Calculated properties

DFT (LDA) predicts that a neutral tellurium vacancy defect (next to 3 Cd and 3 Sn) in Cd4S3SnTe2 (space group Cm) (30-atom cell) has an electronic density of states near the Fermi level (within about 0.4 eV) of 0.179 states/eV per atom.
AM05 gives Rb2ZnAsH (space group P21/m) a calculated max. energy gap near E_F of 1.551 eV and a calculated occupied-unoccupied gap of 1.551 eV.
DFT-r2SCAN gives a (100) slab of Pb4Se3Te (space group Imm2) (9.3 Å film) a calculated E_g^dir of 0.865 eV.
SevenNet-0 (machine-learned potential) gives Bi2Ni4Sb2Zr3 (space group I-42m) a formation energy per atom of -0.54 eV atom⁻¹.
PBEsol+DMFT predicts that a neutral selenium vacancy defect in FeO6Rb2Se2 (space group R-3m) (44-atom cell) has a largest long-lived d-shell local moment in the paramagnetic state of 4.799 μB and a max. d-shell μ_inst of 4.819 μB.
DFT-r2SCAN predicts that a tungsten dopant on a titanium site in O5Ti4 (space group I4/m) (1 in 16) has an electronic density of states near the Fermi level (within about 0.4 eV) of 0.428 states/eV per atom.
rVV10+SOC gives a cadmium dopant on a tin site in SnTi3 (space group Pm-3m) (1 in 8) an electronic density of states near the Fermi level (within about 0.4 eV) of 1.511 states/eV per atom.
DFT-HSE06 gives rubidium calcium trichloride (space group R3c) a V/N of 30.9 Å³/atom.
SevenNet-0 (machine-learned potential) predicts that KCrSeTe (space group R3m) has a minimum optical phonon frequency ω_min at the Γ point (imaginary modes negative) of 82.50 1/cm.
SevenNet-l3i5 (machine-learned potential) predicts that a neutral zinc vacancy defect in Hg3Se2Te2Zn (space group Pm) (32-atom cell, from the pure elements) has a formation energy E_f of 1.08 eV.
DFT-HSE06 gives a neutral thallium vacancy defect in CaTl3 (space group Pm-3m) (32-atom cell) (remark: doubtful) an electronic density of states near the Fermi level (within about 0.4 eV) of 0.520 states/eV per atom.
DFT (LDA) predicts that a (11-20) slab of Ca3InO (space group P6_3/mmc) (13.7 Å film) has a WF of 2.31 eV.